Computed values

SrMg2Ag4 (I4/mmm) by PET-OMAD-S (machine-learned potential) -> VRH shear modulus G 24.70 GPa, Hill-averaged Young's modulus 64.49 GPa, single-crystal elastic constant C11 97.86 GPa, single-crystal elastic constant C12 47.08 GPa, single-crystal elastic constant C13 27.55 GPa, single-crystal elastic constant C33 99.06 GPa
RuAgCsBr5Cl (P1, No. 1) by PET-OMat-S (machine-learned potential) -> VRH shear modulus G 3.28 GPa, Hill-averaged Young's modulus 8.90 GPa, max. Γ phonon freq. (computed cell) 281.1 1/cm, mixing energy relative to CsAgRuCl6 and CsAgRuBr6 in the P312 structure -0.859 meV per atom, ν_VRH 0.355, longitudinal sound speed in the polycrystalline material 1.966 km s⁻¹
Nb6TeSe (Pm-3, No. 200) by PET-OMAD-S (machine-learned potential) -> VRH shear modulus G 84.53 GPa, Hill-averaged Young's modulus 217.1 GPa, max. Γ phonon freq. (computed cell) 251.5 1/cm, mixing energy relative to Nb3Te and Nb3Se in the Pm-3n structure 14.89 meV per atom, ν_VRH 0.284, longitudinal sound speed in the polycrystalline material 5.534 km s⁻¹
Zn2Rh3Zr (P-3m1, No. 164) by PET-MAD-S 1.6 (machine-learned potential) -> VRH shear modulus G 73.15 GPa, Hill-averaged Young's modulus 192.8 GPa, single-crystal elastic constant C11 284.2 GPa, single-crystal elastic constant C12 130.9 GPa, single-crystal elastic constant C13 117.0 GPa, single-crystal elastic constant C33 290.4 GPa
Sn2InPd8 (Immm, No. 71) by PET-OMat-S (machine-learned potential) -> VRH shear modulus G 41.78 GPa, Hill-averaged Young's modulus 113.3 GPa, ν_VRH 0.356, longitudinal sound speed in the polycrystalline material 4.218 km s⁻¹, polycrystalline shear wave velocity 1.994 km s⁻¹, Debye temperature from elastic constants 258.3 K
CdZn3SSeTe2 (Amm2, No. 38) by Stillinger-Weber (force field) -> VRH shear modulus G 29.90 GPa, Hill-averaged Young's modulus 78.13 GPa, max. Γ phonon freq. (computed cell) 409.6 1/cm, mixing energy relative to Cd4SSeTe2 and Zn4SSeTe2 in the Amm2 structure 9.152 meV per atom, ν_VRH 0.307, longitudinal sound speed in the polycrystalline material 4.469 km s⁻¹
GaAgV2 (P21/m, No. 11) by MACE-MPA-0 (machine-learned potential) -> VRH shear modulus G 33.55 GPa, Hill-averaged Young's modulus 92.15 GPa, max. Γ phonon freq. (computed cell) 213.7 1/cm, ν_VRH 0.373, longitudinal sound speed in the polycrystalline material 4.632 km s⁻¹, polycrystalline shear wave velocity 2.083 km s⁻¹
As3Se2SCl3 (R3) by PBEsol+D3 -> VRH shear modulus G 23.37 GPa, Hill-averaged Young's modulus 58.75 GPa, max. Γ phonon freq. (computed cell) 320.6 1/cm, mixing energy relative to AsSeCl and AsSCl in the P3m1 structure 0.791 meV per atom, ν_VRH 0.257